{"formula": "Hf2Zr3NbN6", "sg": "P2/m", "xc": "RPBE", "density of states within about 0.4 eV of the Fermi level [states/eV per atom]": 0.328}